DFT results

Q: What does HSE give for carbon at the nitrogen position adjacent to calcium at the aluminum position in aluminum nitride (charge +1, spin 1/2, about Cs symmetry, nucleus: Al with 4 N at 1.85 to 1.91 Å, 1.91 Å from the atom with the most spin, mean of 2 alike) (remark: this charge is never the stable one; the isotropic part lacks core polarization)?
A: The principal ²⁷Al hyperfine value (smallest in size) is -26.3 MHz, the principal ²⁷Al hyperfine value (middle in size) is -28.6 MHz and the principal ²⁷Al hyperfine value (largest in size) is -29.5 MHz.